1. [WO2(H2SiO4)(H3SiO4)(OH)(H2O)]2- (solvent: water), distorted octahedral, singlet, ligand bound by 2 O, protonated at O ×5; ligand, in any protonation state: silicate: ωB97M-V/SMD//B3LYP-D4 with no outer waters minimum WBI(W–O, ligand) 0.42, highest Wiberg index of the W–O bonds to the ligand 0.72, minimum W=O Wiberg bond order 1.57, max WBI(W–O_oxo) 1.59, Wiberg bond order of the W–hydroxide bond 0.71, Wiberg bond index between tungsten and the aqua ligand 0.17